crystal, symmetry, functional, remark, DOS within ~0.2 eV of E_F [states/eV per atom]
CeNi₂Si₂, "I4/mmm, no. 139", PBEsol, -, 1.150
HfNbS3Te, P3m1, rev-vdW-DF2, doubtful, 0.586